[HSE06+D3(BJ)] HfNbPtS6 (P3m1): density of states within about 0.4 eV of the Fermi level = 0.191 states/eV per atom
[MS0] ordered ZrSn₀.₂₅Si₀.₂₅Ge₀.₅ (Cm, No. 8): density of states within about 0.4 eV of the Fermi level = 0.332 states/eV per atom
[HSE06] ordered LaIn₀.₂Al₀.₈ (P4/mmm, No. 123), substitutional Tl impurity at the Al site (Tl_Al) (site 2 of 2), 1/16 substitution: density of states within about 0.4 eV of the Fermi level = 0.333 states/eV per atom
[PBEsol] Ir₄LaB₄ (P4₂/n, No. 86), neutral Ir vacancy (V_Ir), 36-site supercell: density of states within about 0.4 eV of the Fermi level = 0.345 states/eV per atom
[SOGGA11] FeMn₃ScLuC₄ (C2, No. 5): density of states within about 0.4 eV of the Fermi level = 0.689 states/eV per atom, energy of mixing from LuScMn4C4 and LuScFe4C4 in the F222 structure = -4.689 meV/atom
[r2SCAN] AuAgPd₁₀ (P4/mmm, No. 123): density of states within about 0.4 eV of the Fermi level = 1.363 states/eV per atom, energy of mixing from Pd5Au and Pd5Ag in the P4/mmm structure = -5.348 meV/atom
[rMS-RPBEl] Cu₂LaMg₆ (P4/mmm, No. 123), substitutional Mn impurity at the Cu site (Mn_Cu), doped with 25% manganese (remark: doubtful: the k-mesh, or the interpolation on it, may be too coarse): density of states within about 0.4 eV of the Fermi level = 0.543 states/eV per atom, spin polarisation near the Fermi level = -5.37 %
[r²SCAN+SOC] Ni₄YSb₂ (P4₂/mnm, No. 136): density of states within about 0.4 eV of the Fermi level = 0.760 states/eV per atom
[r2SCAN] ZnTi₃C (R3̄m, No. 166): density of states within about 0.4 eV of the Fermi level = 0.568 states/eV per atom
[HSE06] Al₆Ag (R3̄m, No. 166): density of states within about 0.4 eV of the Fermi level = 0.292 states/eV per atom
[r²SCAN+D3(BJ)] Hf2ZrSe2Te4 (P3m1), neutral Se-on-Zr antisite, 36-atom cell: density of states within about 0.4 eV of the Fermi level = 0.168 states/eV per atom
[HSE06] Hf₃N (R3̄c, No. 167), substitutional Ti impurity at the Hf site (Ti_Hf), 1/24 substitution: density of states within about 0.4 eV of the Fermi level = 0.476 states/eV per atom
[r2SCAN] RuMgBa₂O₆ (Fm3̄m, No. 225), substitutional Fe impurity at the Mg site (Fe_Mg), 1/4 substitution (remark: not the ground state): density of states within about 0.4 eV of the Fermi level = 0.316 states/eV per atom, spin polarisation near the Fermi level = 93.35 %, net spin moment of the cell = 14 μB, largest spin moment on one atom = 3.992 μB
[r2SCAN] Ba2Sr3Ga5Sn (P-6m2), neutral Ba interstitial, 33-atom cell (remark: doubtful): density of states within about 0.4 eV of the Fermi level = 0.288 states/eV per atom
[HSE06] L10 IrV (P4/mmm, No. 123), substitutional Nb impurity at the vanadium site (Nb_V), 1/16 substitution: density of states within about 0.4 eV of the Fermi level = 0.711 states/eV per atom
[r2SCAN] TcF₂Cl₂ (Cmmm, No. 65): density of states within about 0.4 eV of the Fermi level = 0.839 states/eV per atom
[PBEsol] CaScAu4 (P4/mmm): density of states within about 0.4 eV of the Fermi level = 0.444 states/eV per atom
[SOGGA] Cu₈FeBe₇ (I4/mmm, No. 139), close dopant pair: density of states within about 0.4 eV of the Fermi level = 0.331 states/eV per atom, spin polarisation near the Fermi level = -19.09 %, net spin moment of the cell = 4.238 μB, largest spin moment on one atom = 2.153 μB
[r²SCAN-L] PtCu3 (Pm-3m), Ta substituting for Pt, 1 in 8: density of states within about 0.4 eV of the Fermi level = 0.444 states/eV per atom
[HSE06] GaZnCuY₃Mg₃ (P3, No. 143), neutral native Y interstitial (Yᵢ), 27-site supercell: density of states within about 0.4 eV of the Fermi level = 0.492 states/eV per atom
[r2SCAN] PdPt₂Cr (P4/mmm, No. 123): density of states within about 0.4 eV of the Fermi level = 1.150 states/eV per atom, spin polarisation near the Fermi level = 44.62 %, largest spin moment on one atom = 3.241 μB
[SOGGA] ordered Ta₀.₆₂₅Nb₀.₃₇₅C (P4/mmm, No. 123), substitutional Pb impurity at the Ta site (Pb_Ta) (site 2 of 2), 1/10 substitution: density of states within about 0.4 eV of the Fermi level = 0.335 states/eV per atom
[r2SCAN] In₃Zn₂La₂ (P2₁/m, No. 11), substitutional Ga impurity at the Zn site (Ga_Zn), 1/8 substitution (remark: doubtful: the average over energy may be far from the value at the Fermi level itself, and can even change the other way): density of states within about 0.4 eV of the Fermi level = 0.381 states/eV per atom
[r2SCAN] Sc2Pt8As (P4/mmm), neutral Sc vacancy, 33-atom cell: density of states within about 0.4 eV of the Fermi level = 0.549 states/eV per atom
[HSE06] InCu₂Au (I4̄m2, No. 119), neutral In on the Au site (In_Au), 36-site supercell: density of states within about 0.4 eV of the Fermi level = 0.205 states/eV per atom
[r²SCAN+SOC] Zr4SnS8 (R-3m): density of states within about 0.4 eV of the Fermi level = 0.392 states/eV per atom
[HISS] Mg4Au2Zn (R-3m), neutral Au vacancy, 28-atom cell: density of states within about 0.4 eV of the Fermi level = 0.275 states/eV per atom
[HSE06] Ni₃CoFe₂ (Cmmm, No. 65): density of states within about 0.4 eV of the Fermi level = 0.282 states/eV per atom, spin polarisation near the Fermi level = -16.34 %, largest spin moment on one atom = 3.328 μB
[PBEsol] Al₂Cr₂V₃ (R3̄m, No. 166), neutral Al on the Cr site (Al_Cr), 28-site supercell: density of states within about 0.4 eV of the Fermi level = 0.924 states/eV per atom, spin polarisation near the Fermi level = 3.03 %, net spin moment of the cell = 3.075 μB, largest spin moment on one atom = 0.855 μB
[MS-B86bl] Pd₂Nb (Fmmm, No. 69): density of states within about 0.4 eV of the Fermi level = 0.589 states/eV per atom
[HSE06] ZnPt₂IrSc₄ (R3̄m, No. 166), neutral Sc vacancy (V_Sc) (8-fold site), 32-site supercell: density of states within about 0.4 eV of the Fermi level = 0.333 states/eV per atom
[r2SCAN] Au₃Pd₉La₆Si₂Sb₁₀ (C222, No. 21), close dopant pair: density of states within about 0.4 eV of the Fermi level = 0.342 states/eV per atom